- tetragonal BaO₂ (110) surface (I4/mmm), 13.3-Å-thick slab: PBEsol conduction band minimum below the vacuum level 1.1 eV
- Mo2S3Se (C2/m), sheet, 1 layer: HSE06@PBE (remark: doubtful) conduction band minimum below the vacuum level 3.8 eV
- GeSiC (010) surface (Imm2), 3.4-Å-thick slab: PBE+D3(BJ) conduction band minimum below the vacuum level 3.6 eV
- In₂Al₂N₃P (010) surface (Cm), 5.3-Å-thick slab: RPBE+D3 conduction band minimum below the vacuum level 4.2 eV